With r²SCAN, we obtain for orthorhombic NiPtZn2 (Pmmn) a hyperbolic bandwidth of 0.00 eV and a ⟨ε2^inter⟩ (800–2500 nm) of 19.
Calculations on orthorhombic LaY3V4O16 (C222) with r²SCAN yield a La 5d orbital occupancy per atom of 1.1, a lanthanum 5d band centre (filled states only, valence band top at zero) of -2.50 eV, a La 4f orbital occupancy per atom of 0.2, a lanthanum 4f band centre (filled states only, valence band top at zero) of -1.53 eV, an Y 4d orbital occupancy per atom of 1.1 and an yttrium 4d band centre (filled states only, valence band top at zero) of -2.50 eV.
With r²SCAN, we obtain for hexagonal CaMgNi (P-62m) a mean atomic volume of 20.9 A^3/atom.
Calculations on tetragonal LiNiInF6 (P4_2nm) with r2SCAN+U yield an absolute value of eQV_zz/h at the nickel nucleus of 3.13 MHz, a highest Ni NQR frequency of 1.58 MHz, an EFG tensor eigenvalue Vzz for In of 4.77 ×10²¹ V/m², an In-site field-gradient asymmetry parameter of 0.77, an absolute value of eQV_zz/h at the indium nucleus of 89.1 MHz and a highest In NQR frequency of 14.1 MHz.